DFT results

[PET-OMat-S (machine-learned potential)] iron niobium germanide FeNbGe2 in P4/nmm: elastic constant C44 = 77.23 GPa, Poisson's ratio (Hill average) = 0.320, longitudinal speed of sound in a polycrystal = 5.083 km/s, transverse speed of sound in a polycrystal = 2.616 km/s, elastic Debye temperature = 349.6 K
[PET-OMat-S (machine-learned potential)] lanthanum platinum gold silicide LaPtAuSi2 in P4/nmm: elastic constant C44 = 65.27 GPa, Poisson's ratio (Hill average) = 0.306, longitudinal speed of sound in a polycrystal = 4.399 km/s, transverse speed of sound in a polycrystal = 2.326 km/s, elastic Debye temperature = 289.5 K
[GFN1-xTB (tight binding)] Al3As3BiGa in R3m: elastic constant C44 = 17.20 GPa, highest zone-centre vibration of the computed cell = 335.4 cm⁻¹, Poisson's ratio (Hill average) = 0.336, longitudinal speed of sound in a polycrystal = 3.941 km/s, transverse speed of sound in a polycrystal = 1.957 km/s, elastic Debye temperature = 221.5 K
[PET-MAD-S 1.6 (machine-learned potential)] Ga7AlP2Sb6 in R3m: elastic constant C44 = 30.65 GPa, Poisson's ratio (Hill average) = 0.248, Vickers hardness (empirical estimate) = 4.992 GPa
[EAM (force field)] intermetallic ZrAu2Al in P63/mmc: elastic constant C44 = 15.88 GPa, Poisson's ratio (Hill average) = 0.432, longitudinal speed of sound in a polycrystal = 3.297 km/s, transverse speed of sound in a polycrystal = 1.144 km/s, elastic Debye temperature = 142.1 K
[MACE-MPA-0 (machine-learned potential)] zirconium titanium gallium antimonide Zr3Ti3GaSb2 in P-62m: elastic constant C44 = 87.02 GPa, Poisson's ratio (Hill average) = 0.277, longitudinal speed of sound in a polycrystal = 5.434 km/s, transverse speed of sound in a polycrystal = 3.016 km/s, elastic Debye temperature = 368.8 K
[PET-MAD-S 1.6 (machine-learned potential)] intermetallic ScIr2Ga4 in R-3m: elastic constant C44 = 28.26 GPa, Poisson's ratio (Hill average) = 0.372, longitudinal speed of sound in a polycrystal = 4.179 km/s, transverse speed of sound in a polycrystal = 1.889 km/s, elastic Debye temperature = 250.7 K
[PET-OMat-S (machine-learned potential)] hafnium cobalt copper germanide Hf2CoCuGe2 in P3m1: elastic constant C44 = 92.25 GPa, Poisson's ratio (Hill average) = 0.265, longitudinal speed of sound in a polycrystal = 4.740 km/s, transverse speed of sound in a polycrystal = 2.680 km/s, elastic Debye temperature = 352.7 K